Simulation summary

HfCl4 adsorbed on a full inhibitor layer of butanoic acid (bound by nPrCOOH + OH* → C4H7O2* + H2O; 5.0 per nm²) on amorphous HfO₂ surface with an OH density of 6.7 nm⁻² (1.19 nm² cell, gas at 10 Pa) was studied in transition-state theory on HSE06-D3(BJ)//r2SCAN+rVV10 (remark: not checked against measurements; one patch of a glass that a learned potential made; with estimated vibrations), where its common logarithm of the fraction of sites occupied by the intact molecule at equilibrium at 250 °C, disregarding reactions equals -8.1.
The reaction Ru(acac)(CO)2* + H2 → RuH(CO)2* + Hacac on amorphous Al2O3 with 7.2 OH per nm², carrying the product of O-H* + Ru(acac)2(CO)2 → O-Ru(acac)(CO)2* + Hacac (2.22 nm² cell, gas at 10 Pa) was studied in transition-state theory on r2SCAN+rVV10 (remark: not checked against measurements; one patch of a glass that a learned potential made; the slab has a lower form), where its log10 of the rate coefficient for desorption of the gaseous product in s⁻¹ at 250 °C equals 10.0 and its log10 of the reactive sticking probability at 250 °C equals -5.2.
Within r2SCAN+rVV10, the reaction AlEt3 → AlEt2* + Et* (AlEt3 = triethylaluminium) at a full inhibitor layer of butanethiol (bound by BuSH → C4H9S* + ½ H2; 6.1 per nm²) on bare copper(111) (1.48 nm² cell) (remark: not checked against measurements; a higher saddle may lie on the way; a surface atom is drawn up, over an unknown barrier; an inhibitor lifts off the surface, over an unknown barrier; includes a rearrangement of the surface; the inhibitors move aside, over an unknown barrier; the top may be a constrained point on the way into the layer) is found to have a ΔETS (vs. separated reactants) of 2.35 eV and an ETS(inhibited) − ETS(uninhibited), each at its best site of 3.65 eV.
The reaction HfCp(NMe2)3 → Hf(C5H5)(NMe2)2* + NMe2* (HfCp(NMe2)3 = (cyclopentadienyl)tris(dimethylamido)hafnium) on Ru(0001), with a quarter layer of O in hcp hollows (2×2) (1.01 nm² cell) was studied in rev-vdW-DF2//r2SCAN+rVV10 (remark: r2SCAN+rVV10 missed its lab check on barriers; crowded by its periodic images; the adsorbed molecule has a nearly broken bond), where its transition-state energy relative to the adsorbed state equals 0.38 eV.
Within transition-state theory on optB88-vdW//r2SCAN+rVV10, RuO4 adsorbed on α-cristobalite SiO₂(101) slab with 4.9 Si-H terminations per nm² of surface (1.63 nm² cell, gas at 10 Pa) (remark: not checked against measurements; a lower, reacted state exists) is found to have a common logarithm of the fraction of sites occupied by the intact molecule at equilibrium at 250 °C, disregarding reactions of -8.3.
Tetrakis(dimethylamido)hafnium adsorbed on a full inhibitor layer of benzoic acid (bound by PhCOOH → C7H5O2* + ½ H2; 2.0 per nm²) on bare W(110) (1.48 nm² cell) was studied in transition-state theory on optB88-vdW//r2SCAN+rVV10 (remark: not checked against measurements; with estimated vibrations), where its Arrhenius activation energy of molecular desorption at 250 °C equals 0.95 eV, its decadic logarithm of the molecular desorption rate constant in s⁻¹ at 150 °C equals 7.8, its decadic logarithm of the molecular desorption rate constant in s⁻¹ at 250 °C equals 9.9 and its decadic logarithm of the molecular desorption rate constant in s⁻¹ at 350 °C equals 11.4.
Within transition-state theory on rev-vdW-DF2//r2SCAN+rVV10, the reaction [C5H14NSi]* + Ru(EtCp)2 → EtCp* + [C5H14NSi]Ru(EtCp)* (Ru(EtCp)2 = bis(ethylcyclopentadienyl)ruthenium) at a full inhibitor layer of (dimethylamino)trimethylsilane (bound by SiMe3(NMe2) → SiC5H14N* + ½ H2; 2.0 per nm²) on bare rhodium(111) (0.99 nm² cell, gas at 10 Pa) (remark: not checked against measurements; crowded by its periodic images; from a constrained structure, not a true saddle; its electronic state is in doubt; r2SCAN+rVV10's magnetism here may be an artefact; with estimated vibrations) is found to have a log10 of the forward rate constant from the adsorbed state (s⁻¹) at 250 °C of -45.5.
Within transition-state theory on rev-vdW-DF2//r2SCAN+rVV10, the reaction C9H22NO3Si* → C9H20O3Si + NH2* at a full inhibitor layer of (3-aminopropyl)triethoxysilane (bound by APTES → SiC9H22NO3* + H*; 1.7 per nm²) on a-Si₃N₄ with an areal density of 4.3 per nm² for NH₂ and 4.3 per nm² for NH (1.16 nm² cell) (remark: r2SCAN+rVV10 missed its lab check on layers' densities and losses; its edge-sharing tetrahedra may be unusually reactive; one patch of a glass that a learned potential made; the slab has a lower form) is found to have an Arrhenius Ea of the forward reaction at 250 °C of 2.63 eV, a log10[k₊ (s⁻¹)] for the forward reaction at 250 °C of -12.8, a log10 of the reverse rate constant in s⁻¹ at 250 °C of -9.6, an activation energy from the local Arrhenius slope for gaseous product desorption at 250 °C of 0.95 eV and a log10 of the rate coefficient for desorption of the gaseous product in s⁻¹ at 250 °C of 10.6.
Within transition-state theory on rev-vdW-DF2//r2SCAN+rVV10, the reaction [I]* + Ru(EtCp)2 → EtCp* + [I]Ru(EtCp)* (Ru(EtCp)2 = bis(ethylcyclopentadienyl)ruthenium) at a full inhibitor layer of iodoethane (bound by EtI → C2H5* + I*; 1.7 per nm²), less one molecule per cell, on clean (100) surface of TiN (1.78 nm² cell, gas at 10 Pa) (remark: not checked against measurements; the product can fall back, so it assumes a further step that takes 1 s; with estimated vibrations) is found to have a base-10 logarithm of the per-site net rate in s⁻¹ at 150 °C, assuming no competing reactions of -12.8, a base-10 logarithm of the per-site net rate in s⁻¹ at 250 °C, assuming no competing reactions of -12.5 and a base-10 logarithm of the per-site net rate in s⁻¹ at 350 °C, assuming no competing reactions of -12.7.
The reaction Hf(NMe2)4 → C8H23HfN4* + H* (by C-H scission; Hf(NMe2)4 = tetrakis(dimethylamido)hafnium) on bare RuO2(110) (1.18 nm² cell, gas at 10 Pa) was studied in transition-state theory on rev-vdW-DF2//r2SCAN+rVV10 (remark: this method missed its lab check on sticking probabilities; its electronic state is in doubt; r2SCAN+rVV10's magnetism here may be an artefact; the product can fall back, so it assumes a further step that takes 1 s; with estimated vibrations), where its base-10 logarithm of the per-site net rate in s⁻¹ at 150 °C, assuming no competing reactions equals 2.9, its base-10 logarithm of the per-site net rate in s⁻¹ at 250 °C, assuming no competing reactions equals 2.3, its base-10 logarithm of the per-site net rate in s⁻¹ at 350 °C, assuming no competing reactions equals 1.9 and its base-10 logarithm of the per-site net rate in s⁻¹ at 450 °C, assuming no competing reactions equals 1.6.
Within transition-state theory on r2SCAN+rVV10, the reaction [C4H9S]* + MoCl5 → Cl* + [C4H9S]MoCl4 at a full inhibitor layer of butanethiol (bound by BuSH + OH* → C4H9S* + H2O; 5.8 per nm²) on hydroxylated hexagonal La₂O₃(0001) slab with a surface OH concentration of 10.0 nm⁻² (1.20 nm² cell, gas at 10 Pa) (remark: not checked against measurements; a higher saddle may lie on the way; an unconfirmed saddle; other bonds change too; the slab has a lower form; the surface has many forms, and lower ones may exist; with estimated vibrations) is found to have a log10 of the reverse rate constant in s⁻¹ at 400 °C of -16.3.
The reaction Mo(NtBu)2(NMe2)2 → Mo(NtBu)(NMe2)2* + NtBu* (Mo(NtBu)2(NMe2)2 = bis(tert-butylimido)bis(dimethylamido)molybdenum) on bare Co(0001) (1.47 nm² cell) was studied in optB88-vdW//r2SCAN+rVV10 (remark: not checked against measurements), where its ΔE, separated reactants → adsorbed products, annealed surface equals -3.48 eV.
The reaction Si-H* + Hf(NEtMe)4 → Si-NEtMe* + HfH(NEtMe)3 (Hf(NEtMe)4 = tetrakis(ethylmethylamido)hafnium) on H-passivated Si(110) with a single H bonded to every outermost Si atom (1.25 nm² cell, gas at 10 Pa) was studied in transition-state theory on optB88-vdW//r2SCAN+rVV10 (remark: r2SCAN+rVV10 missed its lab check on sticking probabilities; crowded by its periodic images; from a constrained structure, not a true saddle; with estimated vibrations), where its base-10 logarithm of the per-site net rate in s⁻¹ at 150 °C, assuming no competing reactions equals -9.3, its base-10 logarithm of the per-site net rate in s⁻¹ at 250 °C, assuming no competing reactions equals -8.1, its base-10 logarithm of the per-site net rate in s⁻¹ at 350 °C, assuming no competing reactions equals -7.2 and its base-10 logarithm of the per-site net rate in s⁻¹ at 450 °C, assuming no competing reactions equals -6.6.
Within transition-state theory on rev-vdW-DF2//r2SCAN+rVV10, bis(ethylcyclopentadienyl)ruthenium adsorbed on a full inhibitor layer of aniline (bound by aniline → C6H6N* + ½ H2; 4.3 per nm²) on bare NiAl(110) (0.92 nm² cell, gas at 10 Pa) (remark: not checked against measurements; with estimated vibrations) is found to have a common logarithm of the fraction of sites occupied by the intact molecule at equilibrium at 250 °C, disregarding reactions of -8.5.
The reaction C6H13S* → C6H13* + S* at a full inhibitor layer of hexanethiol (bound by HexSH → C6H13S* + ½ H2; 5.9 per nm²) on bare Mo(110) (1.54 nm² cell) was studied in transition-state theory on optB88-vdW//r2SCAN+rVV10 (remark: r2SCAN+rVV10 missed its lab check on layers' densities and losses; with estimated vibrations), where its Arrhenius Ea of the forward reaction at 250 °C equals 0.71 eV, its log10[k₊ (s⁻¹)] for the forward reaction at 250 °C equals 6.6 and its lg(rf / s⁻¹) per site, reverse reaction excluded, T = 250 °C equals 6.6.
H2 adsorbed on AlN(0001), with NH2 on three in four of the top Al atoms and NH3 on the rest, carrying the product of Mo(cht)(CO)3 → Mo(cht)(CO)2* + CO (1.00 nm² cell) was studied in transition-state theory on rev-vdW-DF2//r2SCAN+rVV10 (remark: not checked against measurements; the polar slab has an unscreened field), where its decadic logarithm of the molecular desorption rate constant in s⁻¹ at 150 °C equals 12.3, its decadic logarithm of the molecular desorption rate constant in s⁻¹ at 250 °C equals 12.4, its decadic logarithm of the molecular desorption rate constant in s⁻¹ at 350 °C equals 12.3 and its decadic logarithm of the molecular desorption rate constant in s⁻¹ at 450 °C equals 12.3.
Within transition-state theory on r2SCAN+rVV10, MoCl5 adsorbed on a full inhibitor layer of butanethiol (bound by BuSH → C4H9S* + H*; 4.4 per nm²), less one molecule per cell, on clean NiSi(010) (Pnma setting, b the shortest axis) (1.13 nm² cell, gas at 10 Pa) (remark: not checked against measurements; the reference layer relaxed to a lower form; the slab has a lower form; with estimated vibrations) is found to have a common logarithm of the fraction of sites occupied by the intact molecule at equilibrium at 400 °C, disregarding reactions of 0.0.